RPBE on rescaled r2SCAN geometries gives (0001) cleavage through a layer of substitutional Mg on Ru sites in Ru (ruthenium) [P63/mmc, No. 194] (magnesium sheet concentration 3.95/nm², equivalent to 1 in every 4 primitive planar cells, neutral supercell, split at an interlayer distance of 2.13 Å) (remark: not checked against measurements) a change in rigid work of separation per Mg atom relative to the pure crystal of -1.08 eV, a peak cohesive stress in unrelaxed cleavage, approximated by the stress at r2SCAN's peak-stress opening of 30.0 GPa and an estimated change in peak cohesive stress (σ_max − σ_max,pure)/σ_max,pure at the r2SCAN peak-traction opening of -14.0 %.